Formula; Case; Theory; Remark; Result
IrF* → Ir* + F* on Si-precovered Ir(111) (16.5 Si/nm²); 1.03 nm² of surface per periodic cell; harmonic transition-state theory on r²SCAN+rVV10//rev-vdW-DF2; "the same calculation in rev-vdW-DF2 missed its lab check on clean surfaces' barriers; the surface itself rearranges; the layer rearranges into a lower form than its reference; the layer has a lower arrangement that the search missed; counts from the reactant's rearranged layer; the top may be too high, as its layer is in a higher form than the reactant's; the layer is metastable"; "log10 kf(200 °C) in s⁻¹ 7.3; log10 kf(300 °C) in s⁻¹ 8.2; log10 kf(400 °C) in s⁻¹ 8.9"
Al(CH3)2Br* dissociation to Al(CH3)2* + Br* on the (110) face of Al-terminated D0₂₃ (ZrAl3-type) ZrAl3; -; harmonic transition-state theory on optB88-vdW//rev-vdW-DF2; the same calculation in rev-vdW-DF2 missed its lab check on barriers; "log10 kf(200 °C) in s⁻¹ 11.9; log10 kf(300 °C) in s⁻¹ 12.0; log10 kf(400 °C) in s⁻¹ 12.0; log10 of the reverse rate constant in s⁻¹ at 300 °C, per site at unit coverages 11.4; log10 of the reaction probability per gas-surface collision at 300 °C 0.0"
splitting of CH3C(CH3)NCCH3* into CH3C(CH3)N* and CH3C* on the NiAl(100) surface with aluminum as the outermost layer; -; harmonic transition-state theory on rev-vdW-DF2; "this method missed its lab check on barriers; a structure isn't fully relaxed"; "log10 kf(200 °C) in s⁻¹ 6.6; log10 kf(300 °C) in s⁻¹ 8.0; log10 kf(400 °C) in s⁻¹ 9.0; log10 of the reverse rate constant in s⁻¹ at 300 °C, per site at unit coverages -3.2"
reaction Mo((CH3)3CN)2(N(CH3)2)2* → Mo((CH3)3CN)2(CH3NCH2)(N(CH3)2)* + H* on Si-terminated tetragonal MoSi2(112) precovered with 4.8 H per nm²; 1.65 nm² of surface per periodic cell; harmonic transition-state theory on RPBE//rev-vdW-DF2; "the barrier may be far too high, as the path may not begin at the reactant's lowest pose; the surface itself rearranges; the layer rearranges into a higher form than its reference, and a lower one may exist; may be too fast, as any rise to the separated fragments isn't counted; the reactant is unbound in this method, so this means little"; "log10 kf(200 °C) in s⁻¹ -7.7; log10 kf(300 °C) in s⁻¹ -4.3; log10 kf(400 °C) in s⁻¹ -2.0"
the reaction N2H4* → 2 NH2* on Ru(0001) precovered with 2.9 PF3 per nm²; 1.02 nm² cell; harmonic transition-state theory on r²SCAN+rVV10//rev-vdW-DF2; the same calculation in rev-vdW-DF2 missed its lab check on clean surfaces' barriers; "log10 kf(200 °C) in s⁻¹ 8.2; log10 kf(300 °C) in s⁻¹ 9.1; log10 kf(400 °C) in s⁻¹ 9.7; log10 of the reverse rate constant in s⁻¹ at 300 °C, per site at unit coverages -6.0"
dissociation step *Al(CH3)3Cl → *Al(CH3)2Cl + *CH3 on the (321) facet of Mo; -; harmonic transition-state theory on r²SCAN+rVV10//rev-vdW-DF2; "the same calculation in rev-vdW-DF2 missed its lab check on barriers; no saddle, as the path falls straight to the products; further bonds break past the saddle"; "log10 kf(200 °C) in s⁻¹ 12.8; log10 kf(300 °C) in s⁻¹ 12.7; log10 kf(400 °C) in s⁻¹ 12.5; log10 of the reverse rate constant in s⁻¹ at 300 °C, per site at unit coverages -1.0"
the reaction Ru(CH3C(O)CHC(CH2)O)(acac)* → Ru(acac)* + CH3C(O)CHC(CH2)O* on Al/Ru-terminated RuAl(110); acac: acetylacetonate; harmonic transition-state theory on r²SCAN+rVV10//rev-vdW-DF2; "the same calculation in rev-vdW-DF2 missed its lab check on barriers; DFT didn't follow the whole path; the slab's lower magnetic state isn't used"; "log10 kf(200 °C) in s⁻¹ -0.8; log10 kf(300 °C) in s⁻¹ 1.8; log10 kf(400 °C) in s⁻¹ 3.7; log10 of the reverse rate constant in s⁻¹ at 300 °C, per site at unit coverages -1.5"
CH3C(O)2CHC(C)O(ads) → CH3C(O)2CHCO(ads) + C(ads) on Rh(100); -; harmonic transition-state theory on rev-vdW-DF2; this method missed its lab check on barriers; "log10 kf(200 °C) in s⁻¹ 5.0; log10 kf(300 °C) in s⁻¹ 6.5; log10 kf(400 °C) in s⁻¹ 7.6; log10 of the reverse rate constant in s⁻¹ at 300 °C, per site at unit coverages -2.9"
reaction Pt(cod)* + O* → Pt(cyclo[CH2CH2CHCHCH2CHCHCH])* + OH* on Pt(111); cod: 1,5-cyclooctadiene; harmonic transition-state theory on r²SCAN+rVV10//rev-vdW-DF2; the same calculation in rev-vdW-DF2 missed its lab check on barriers; "log10 of the forward rate constant in s⁻¹ at 200 °C, per site at unit coverages 0.1; log10 of the forward rate constant in s⁻¹ at 300 °C, per site at unit coverages 2.4; log10 of the forward rate constant in s⁻¹ at 400 °C, per site at unit coverages 4.0; log10 of the reverse rate constant in s⁻¹ at 300 °C, per site at unit coverages 4.6"